Calculated properties

Within rev-vdW-DF2, AsClF4 (No. 59) is found to have a ρ_calc of 2.71 g/cm³ and a decomposition energy (negative if stable) of 31 meV per atom.